Simulation summary

Crystal & Space group & Theory & Calculated min. direct gap [eV] \\
\hline
ScFeSe$_3$ & P3m1 & r2SCAN+rVV10 & 0.34 \\